Calculated properties

Cs2Ta3Br9 in C2/m by r2SCAN -> magnetic moment per atom 0.0 Bohr magnetons per atom